First-principles data

- Li (110) deposited on Al-terminated 211 MAX-structured Ti2AlC (0001): r2SCAN+rVV10 interfacial work of separation 1.68 J m⁻², adhesion work (no more than twice the surface energy of the metal) 1.10 J m⁻², Young's contact angle 0 degrees, equilibrium interfacial distance d_0 2.15 Å
- film of Pm-3m ZrIr3 (100) on Pnma Pt3Ge2 (001): r2SCAN+rVV10 interfacial work of separation 3.89 J m⁻², smallest cross-interface atomic separation 2.35 Å, work function difference (ZrIr3 minus Pt3Ge2) -0.144 eV